Simulation summary

## monoclinic hafnium oxide, Sn_Hf-S_O pair
HSE06 results
remark: the host may rearrange around S_O–Sn_Hf(+6); S_O–Sn_Hf(+6) may not be converged; a level of S_O–Sn_Hf may be missing
metastable transition level above valence band (+6/+5): 1.66 eV
metastable transition level below conduction band (+6/+5): 4.02 eV

## HZO (space group No. 7), La_Hf-Ga_Hf pair, atomically ordered alloy
r2SCAN results
metastable transition level above valence band (-1/-2): 0.61 eV